Simulation summary

r2SCAN+rVV10//rev-vdW-DF2 predicts that dissociation of adsorbed cyclo[CCH<sub>2</sub>CHCHCCH<sub>2</sub>CHCH] into cyclo[CCH<sub>2</sub>CHCHCCHCHCH]* and H* on Rh(100) (remark: not checked against measurements) has a reaction energy (each species adsorbed separately) of -0.18 eV. rev-vdW-DF2 gives the conversion of adsorbed CH<sub>3</sub>CH<sub>2</sub>OH to adsorbed CH<sub>2</sub>CH<sub>2</sub>OH plus adsorbed hydrogen on Ru(0001) covered beforehand by 0.6 p-cymene per nm² (1.59 nm² cell, cymene: p-cymene) (remark: not checked against measurements) a reaction energy (each species adsorbed separately) of -0.11 eV.